Calculated properties

elementary step BF(ads) + H(ads) → HF(ads) + B(ads) on Rh(211) | rev-vdW-DF2 (remark: not checked against measurements) | ΔrE for separately adsorbed species 1.46 eV